* CeNiSb₂ (space group P4/nmm, no. 129): hybrid DFT (HSE06) density of states within about 0.4 eV of the Fermi energy 0.714 states/eV per atom
* CNdPRu₂ (space group Cmcm, no. 63): TASK density of states within about 0.4 eV of the Fermi energy 1.035 states/eV per atom, spin polarisation in the vicinity of the Fermi level 62.98 %, maximum site-projected spin moment 3.118 μ_B